Simulation summary

formula & symmetry & theory & formation energy [eV/atom] \\
\hline
Al5Sb3Te3 & No. 25 & r2SCAN+rVV10 & -0.36 \\
quadruple perovskite TmCu3Fe4O12 & Im-3 & r2SCAN+U & -1.61 \\
ZnInAsSe & No. 160 & r2SCAN+rVV10 & -0.55 \\
AgCd2InS4 & No. 8 & r2SCAN+rVV10 & -0.65 \\
MgZr4O9 & No. 12 & r²SCAN & -3.57 \\
Zn(AsF6)F & No. 74 & r²SCAN & -2.38 \\
Ba2NbF8 & No. 8 & r²SCAN & -3.80 \\
CuScSnSe2S & No. 63 & r²SCAN & -1.03 \\
TaIr7 & No. 225 & r²SCAN & -0.33 \\
orthorhombic Li2NiO2 & - & r2SCAN+U & -1.66 \\
MgZn2N2 & No. 164 & r²SCAN & -0.32 \\
IrSbS4 & No. 12 & r2SCAN+rVV10 & -0.43 \\
SrBiO3 & No. 146 & r²SCAN & -1.96 \\
BiGeTe3 & No. 162 & r2SCAN+rVV10 & -0.19 \\
PrOI & No. 129 & r2SCAN+rVV10 & -2.96 \\
Rb2NaNiF6 & I4/mmm & r2SCAN+U & -2.67 \\